| Crystal | Symmetry | Theory | Transverse acoustic velocity vT in polycrystalline form [km s⁻¹] | θD from elastic constants [K] |
|---|---|---|---|---|
| TiMnGaC | P63mc, No. 186 | GGA-PBEsol | 3.974 | 574.3 |
| TiV3ZnAlC2 | Cm, No. 8 | MACE-MPA-0 (machine-learned potential) | 4.186 | 596.6 |
| Zr6Ni2Li3CuAl6 | P-6, No. 174 | MACE-MPA-0 (machine-learned potential) | 3.109 | 404.9 |
| LaYIrGa | Amm2, No. 38 | GGA-PBEsol | 1.596 | 187.6 |
| V4Co3Os | Im-3m, No. 229 | DFT-LDA | 2.646 | 390.2 |
| Mn5Fe7Co2Ge2 | Pm, No. 6 | MACE-MPA-0 (machine-learned potential) | 2.703 | 395.3 |
| RbKZrCl6 | I-4, No. 82 | MACE-MPA-0+D3(BJ) (machine-learned potential) | 1.313 | 142.8 |
| Pt4Ag2SeS5 | Cm | GGA-PBEsol | 1.622 | 206.1 |
| Nb4CrN5 | I4/m, No. 87 | r2SCAN meta-GGA | 4.058 | 618.8 |
| Hf8Ru2CoRh | I4/mmm | MACE-MPA-0 (machine-learned potential) | 2.032 | 256.8 |
| FeRu2B3 | R32 | PET-OMat-S (machine-learned potential) | 4.455 | 694.9 |
| InGaSSe | P2/m, No. 10 | GGA-PBEsol | 1.862 | 214.6 |